Simulation summary

ZrGeSSe3 (P1)
functional: LDA (VWN)
remark: doubtful: it includes the strain energy of another functional's geometry
E_mix (ref. Zr2SSe3 and Ge2SSe3, both P-1): 61.50 meV per atom

Ti3C2Si (P6_3/mmc), zirconium incorporated on the titanium sublattice (3-fold site), 1 in 24
functional: MACE-MPA-0 (machine-learned potential)
substitution energy: 0.3 eV

Ti3Ir2Zn3 (P-62m), neutral native zinc interstitial, 24-atom cell, from the pure elements
functional: DFT-PBEsol
formation energy: -0.3 eV

Ca2Au6Sb (P-3m1)
functional: DFT-r2SCAN
volume per atom: 22 Å³ per atom

Cd2Hg3STe4 (Cm), (010) facet, 6.8 Å film
functional: DFT-PBEsol
theoretical lowest direct band-gap energy E_dir: 1.054 eV

Au7In6Sb2 (P-3m1), (10-10) facet, 7.9 Å film
functional: SOGGA
E_vac − E_F: 4.4 eV

A15 V3Ir (Pm-3n), Sn substituting for V, 1 in 24
functional: DFT-r2SCAN
density of states within about 0.4 eV of the Fermi energy: 0.728 states/eV per atom

Sc2TiO5 (Cmc2_1), manganese incorporated on the scandium sublattice (site 1 of 2), 1 in 12
functional: DD-RSH-CAM
theoretical widest band gap in the vicinity of the Fermi level: 5.658 eV
theoretical energy of the lowest unoccupied state relative to the highest occupied state: 5.658 eV
total magnetic moment per cell: 4 μ_B
maximum atom-resolved spin moment: 3.606 μ_B